[HSE06-D3(BJ)//r²SCAN+rVV10] amorphous Al2O3 with 7.2 OH per nm², reaction O-[C4H12NSi]* + MoCp2H2 → O-MoH(C5H5)2* + [C4H12NSi]H (MoCp2H2 = bis(cyclopentadienyl)dihydridomolybdenum) at a full inhibitor layer of bis(dimethylamino)dimethylsilane (bound by SiMe2(NMe2)2 + H* → SiC4H12N* + C2H7N; 1.8 per nm²), less one molecule per cell,, 1.11 nm² cell (remark: not checked against measurements; one patch of a glass that a learned potential made; the slab has a lower form): ΔEr for forming the adsorbed products from the non-interacting reactants = 1.56 eV, reaction energy from the separated reactants to the separated products = 1.89 eV
[r²SCAN+rVV10] anatase-phase TiO2 with 1 La substituted for Ti and 1 H inserted interstitially in a cell of 8 formula units, most stable arrangement identified, P1 cell fully relaxed at 0 GPa (remark: not checked against measurements): effective coordination number (ECN) of lanthanum = 5.7, max. La displacement from ideal site = 0.13 Å, max. O displacement from ideal site = 0.96 Å, ⟨H–X⟩ bond length = 0.977 Å, shortest H bond length = 0.977 Å, effective coordination number (ECN) of hydrogen = 1
[rev-vdW-DF2//r²SCAN+rVV10] rearranged form of fluorinated β-Ga2O3(010), with terminal F and bridging F, after replacing 4.4 O per nm² by 2 F each, reaction O(surface) + F2(g) → 2 F(surface) + 1/2 O2(g), in-plane supercell area: 1.37 nm2 (remark: not checked against measurements; a rebuilt layer, which a real surface needn't reach): mean differential reaction energy over the range from zero to this coverage = -3.80 eV
[r²SCAN] Hf0.5Zr0.5O2:(Al,F) in the polar Pca2₁ phase, 3.12% cation-site Al and 1.56% anion-site F, 0 GPa, one Zr16Hf15AlO63F quasirandom supercell, lowest of the unconstrained ferroelectric switching paths found, 32 formula units (remark: not checked against measurements): barrier height for polarization switching = 45.4 meV per formula unit